Simulation summary

| Compound | Case | Theory | Remark | Result |
|---|---|---|---|---|
| decomposition of surface-bound CCHCHCHCCH$_2$CH$_2$CO to surface-bound CCHCHCHCCHCH$_2$CO and hydrogen adatom on Rh(111) | - | harmonic transition-state theory on optB88-vdW//rev-vdW-DF2 | the same calculation in rev-vdW-DF2 missed its lab check on barriers | log10(k$_f$/s⁻¹) at 200 °C 6.3; log10(k$_f$/s⁻¹) at 300 °C 7.5; log10(k$_f$/s⁻¹) at 400 °C 8.4; base-10 logarithm of the per-site reverse rate constant in s⁻¹ at 300 °C and unit coverages 6.2 |
| transition state for HF + Si(OCH$_3$)(OSiH$_3$)$_3$ → Si(OH)(OSiH$_3$)$_3$ + CH$_3$F in the gas phase | singlet path; second reactant: a molecular model of a methoxy group; surface modeled: silica | ωB97X-D3(BJ) | - | distance between the H and F atoms of the bond being broken 1.27 Å; bond order (Mayer) of the H–F bond undergoing cleavage 0.32; distance between the C and O atoms of the bond being broken 2.12 Å; bond order (Mayer) of the C–O bond undergoing cleavage 0.34; forming H–O bond length 1.08 Å; MBO of the forming H–O bond 0.65 |
| the gas-phase dissociative ionization e⁻ + Ru(CO)3(N2) → Ru(CO)2(N2)⁺ + CO + 2 e⁻ | - | B2GP-PLYP-D3(BJ)//ωB97X-D3(BJ) | not checked against measurements | E$_{th}$ (thermochemical, 0 K) 9.43 eV |
| interstitial Cl in a stack of amorphous SiO2 between Mo(110) electrodes with 1.8 more O per nm² | 1.9 Å from the electrode's outer plane at interface 1, 8.9×10¹³ per cm² | HSE06 | one site in one model; only its sign was checked against measurements | ΔΦ$_B$,n (> 0 when the effective work function increases) 0.03 eV |
| Al_In near the a-HfO$_2$/a-In$_3$GaZn$_2$O$_8$ interface | z = 1.5 Å into amorphous In$_3$GaZn$_2$O$_8$, with z = 0 at interface 1 | TASK | one site in one model; one charge is only metastable; the glass itself may hold the carrier; the same calculation in HSE06 missed its lab check | E$_t$ − E$_v$ (+1/0), a-In$_3$GaZn$_2$O$_8$ -0.35 eV |
| amorphous indium gallium zinc oxide with an atomic ratio of In:Ga:Zn = 3:1:2 | O atom (bonded to 2 In, 1 Ga and 1 Zn; 2.95 Å from the defect) at interstitial H (charge -1; as a hydroxyl; nearest metals Zn at 2.2 Å, In at 2.4 Å, In at 2.6 Å, In at 2.7 Å and Ga at 3.0 Å) | r²SCAN | not checked against measurements; a learned potential made the glass; metals trap two of the electrons, and in HSE06 such forms are almost never as stable as charge +1; without the cell's charged background, about 0.2 eV higher per unit of positive charge; with the core hole its sign may differ | O 1s binding energy shift in the initial-state approximation, relative to the O mean in the pristine film 0.10 eV; initial-state oxygen 1s core-electron binding energy minus that of the same atom without the defect -0.25 eV |
| C2H4 adsorbed on TiN(111), with a full layer of NH in the places of the next N | coverage 1.08 per nm², intact | r2SCAN+rVV10 | an idealized termination | d$_{min}$(H_ads···H_surf), nonbonded 2.12 Å; maximum change in C–C bond length upon adsorption 0.002 Å; largest adsorption-induced change in C-H bond length 0.002 Å |
| gaseous InMe(OEt) | name: ethoxo(methyl)indium | ωB97M-V without VV10//ωB97X-D3(BJ) | not checked against measurements | average static electronic dipole polarizability 13.8 Å³ |